First-principles data

compound  symmetry  method  remark  result
Ca₃MgO  Pm3̄m, cubic  DFT-r2SCAN  metallic, and in good metals electrons carry most of the heat  electronic heat conductivity λe at 300 K by the Wiedemann–Franz–Lorenz law 46 W/m-K; bulk modulus divided by modulus of rigidity 1.67; longitudinal sound velocity vL 6.02 km s⁻¹; shear-wave speed cs 3.48 km s⁻¹; mean sound speed 3.86 km s⁻¹; Debye temperature (ΘD) 396 K; κL,min 0.86 W/m-K
Sc3As2  Pnma  DFT-r2SCAN  metallic, and in good metals electrons carry most of the heat  electronic heat conductivity λe at 300 K by the Wiedemann–Franz–Lorenz law 8.3 W/m-K; bulk modulus divided by modulus of rigidity 1.61; longitudinal sound velocity vL 5.99 km s⁻¹; shear-wave speed cs 3.49 km s⁻¹; mean sound speed 3.87 km s⁻¹; Debye temperature (ΘD) 421 K; κL,min 0.96 W/m-K
NiRhAl2  Pmma  DFT-r2SCAN  metallic, and in good metals electrons carry most of the heat  carrier thermal conductivity LσT at 300 K calculated with PBEsol 73 W/m-K; bulk modulus divided by modulus of rigidity 2.88; longitudinal sound velocity vL 6.31 km s⁻¹; shear-wave speed cs 3.07 km s⁻¹; mean sound speed 3.45 km s⁻¹; Debye temperature (ΘD) 442 K; κL,min 1.3 W/m-K
Zr₂MoCu  Fm3̄m, cubic  DFT-r2SCAN  metallic, and in good metals electrons carry most of the heat  electronic heat conductivity λe at 300 K by the Wiedemann–Franz–Lorenz law 37 W/m-K; bulk modulus divided by modulus of rigidity 2.61; longitudinal sound velocity vL 5.23 km s⁻¹; shear-wave speed cs 2.63 km s⁻¹; mean sound speed 2.95 km s⁻¹; Debye temperature (ΘD) 336 K; κL,min 0.85 W/m-K